Calculated properties

Crystal & Space group & System & Theory & Remark & Result \\
\hline
Sn2LaNaS6 & No. 123 & - & WC & - & DOS within ~0.2 eV of EF 0.197 states/eV per atom \\
Co4NiSi10 & I4/mmm & -1% biaxial strain in the (110) plane & PBEsol & - & cell parameter a 3.766 Å; c-axis lattice parameter 26.36 Å; D_calc 5.111 g/cc; avg. NN distance rNN 2.288 Å; shortest bond length from Co to its first coordination sphere 2.273 Å; maximum distance from Co to its first-shell neighbors 2.311 Å \\
ordered CoGe0.25Si0.75 & No. 4 & - & r²SCAN+rVV10 & - & DOS within ~0.4 eV of EF 0.534 states/eV per atom \\
Ti4H5 & P-42m & - & PBE & - & DOS within ~0.2 eV of EF 0.580 states/eV per atom \\
MoW2O9 & No. 65 & - & PBE & - & cell parameter a 7.460 Å; unit-cell parameter b 12.89 Å; c-axis lattice parameter 3.829 Å; D_calc 5.480 g/cc; avg. NN distance rNN 1.915 Å; shortest bond length from O to its first coordination sphere 1.912 Å \\
KNa3In2Al2 & P-4m2 & -0.5% uniaxial strain along [110] & MACE-MPA-0 (machine-learned potential) & - & strain energy 0.044 meV atom⁻¹; uniaxial stress (tension positive) -0.112 GPa \\
GaPSe4 & No. 82 & -1.2% isotropic strain within the (001) plane & PBE & - & static dielectric constant 10 \\
ZnCdSeTe & No. 156 & +3% isotropic strain within the (10-10) plane & Stillinger-Weber (force field) & - & strain energy 15.34 meV atom⁻¹; average in-plane stress (tensile positive) 2.861 GPa \\
Ni6PtMn & No. 123 & - & PBE & doubtful: it includes the strain energy of another functional's geometry & ΔHf -0.1 eV atom⁻¹ \\
D022 TaAl3 & I4/mmm & at 4 GPa & PBE & - & DOS within ~0.2 eV of EF 0.154 states/eV per atom; average electron speed at the Fermi level 3.518 10⁵ m/s \\
CuPt-ordered InP0.5As0.5 & - & uniaxial [0001] strain of -1% & PBEsol & - & softest optical mode frequency at q = 0 (negative if unstable) 44.95 cm^-1 \\
MoVTaO8 & No. 8 & uniaxial [001] strain of -1% & PBEsol & - & atomic volume 13 Å³/atom \\
cubic BaZrO3 & Pm-3m & +1.5% biaxial strain in the (001) plane & AM05 & doubtful & hole effective mass (harmonic mean over directions) 1.221 m_0 \\
ordered Zn0.5Hg0.5S & No. 115 & - & GW (G0W0@PBE) & - & calculated bandgap energy 1.1 eV \\
Na4Cr4PAs3 & Pmm2 & +0.8% uniaxial strain along [001] & PBEsol & - & atomic volume 18 Å³/atom \\
Hf2SrPbO6 & No. 99 & - & PBE & doubtful & c-axis lattice parameter 8.371 Å \\